Computed values

HSE06+D3 run on PtS2 (P-3m1, no. 164) finished: magnetic moment per atom = 0.00 μ_B/atom
r²SCAN+U run on CaNb2O6 (Pc) finished: magnetic moment per atom = 0.00 μ_B/atom
r²SCAN run on TiCu3Al2 (P63/mmc, no. 194) finished: magnetic moment per atom = 0.00 μ_B/atom
r²SCAN run on Th2Ga4Al3 (Cmce, no. 64) finished: magnetic moment per atom = 0.00 μ_B/atom
r²SCAN+rVV10 run on Cs2AgNdBr6 (Fm-3m, no. 225) (remark: 4f moments left out) finished: magnetic moment per atom = 0.00 μ_B/atom
r²SCAN+U run on Fe3PaO8 (Cm, no. 8) (remark: the magnetic order is undecided) finished: magnetic moment per atom = 0.25 μ_B/atom
r²SCAN run on ScTi2O5 (Cmcm) finished: magnetic moment per atom = 0.00 μ_B/atom
r²SCAN+rVV10 run on Au3TiTe4 (P2/m, no. 10) (remark: the magnetic order is undecided) finished: magnetic moment per atom = 0.08 μ_B/atom
r²SCAN+rVV10 run on Pt2InSb (P-6m2, no. 187) finished: magnetic moment per atom = 0.00 μ_B/atom
r²SCAN+rVV10 run on Na2MnS2 (Ibam, no. 72) finished: magnetic moment per atom = 0.00 μ_B/atom
r²SCAN run on orthorhombic MgSiN2 (Pna21) finished: magnetic moment per atom = 0.00 μ_B/atom
r²SCAN run on Fe7Al (Im-3m, no. 229) finished: magnetic moment per atom = 2.24 μ_B/atom